## a-SiOₓ, x = 1.5, with a single Al interstitial, charge 0, mean over cells
r2SCAN meta-GGA results
remark: not checked against measurements; the glass is a bond-switching model
barrier to migrate 10 Å from its lowest site: 2.30 eV

## neutral Mo atom interacting with a neutral Ag atom in vacuum, lowest electronic state found, relative to the separate atoms
scalar-relativistic r2SCAN results
remark: not checked against measurements
interaction energy (1.3 Å apart): 55.06 eV
interaction energy (1.4 Å apart): 36.39 eV
interaction energy (1.5 Å apart): 23.88 eV
interaction energy (1.6 Å apart): 15.45 eV
interaction energy (1.8 Å apart): 6.063 eV
interaction energy (2 Å apart): 1.768 eV

## CNMe adsorbed on bare Cu(111), coverage 1.14 per nm², intact
r2SCAN+rVV10 results
remark: this method missed its lab check
adsorption energy (negative if bound): -1.46 eV

## polar orthorhombic (Pca21) ZrO2 with Y on 12.5% of the cation sites and compensating vacancies on 3.12% of the O sites, with the dopants filling adjacent cation planes in turn, normal to the polar phase's b axis, stress-free, Zr28Y4O62 cell, uniform polarization reversal through the tetragonal structure
r2SCAN+rVV10 results
remark: not checked against measurements; the polar phase is strongly distorted; includes an atom's hop to another site
switching barrier: 10.7 meV per formula unit
energy of the reversed state relative to the start, with the dopants left in place: 0.0 meV per formula unit

## ZrO2 (polar orthorhombic Pca2₁) doped with Gd on 6.25% of the cation sublattice and charge-balanced by vacancies on 1.56% of O sites, clamped to the polar phase's (001) plane at -2% biaxial strain, in its own lowest orientation, one quasi-random Zr30Gd2O63 cell
DFT-LDA results
remark: not checked against measurements
energy relative to the polar Pca21 film: -23.8 meV per formula unit

## monoclinic ZnGaInO4 (P2/m, monoclinic), Tc on the Ga site, Ga and Zn ordered in rows, charge +2, spin 1, about Cs symmetry, nucleus: Zn with 4 O at 1.93 to 2.05 Å, 3.29 Å from the atom with the most spin, mean of 2 alike
PBEsol on HSE06 geometries results
quadrupole coupling eQVzz/h of ⁶⁷Zn: 12.5 MHz
net spin on the atom (in its Voronoi cell): 0.007 electrons

## diamond cubic Si (Fd-3m), Be on Si's site, charge -1, spin 1/2, about C3v symmetry, nucleus: Si with 4 Si at 2.36 to 2.37 Å, 3.93 Å from the atom with the most spin, mean of 3 alike
HSE06 hybrid DFT results
remark: probably depends on the cell's size
net spin on the atom (in its Voronoi cell): 0.027 electrons
net s spin on the atom (in its PAW sphere): 0.001 electrons
net p spin on the atom (in its PAW sphere): 0.013 electrons
net d spin on the atom (in its PAW sphere): 0.001 electrons

## HfNF adsorbed on Hf/N-terminated HfN(100)
r2SCAN+rVV10//rev-vdW-DF2 results
remark: the same calculation in rev-vdW-DF2 missed its lab check
formation energy (against Hf(s), HF(g), NH3(g) and H2(g)): -2.82 eV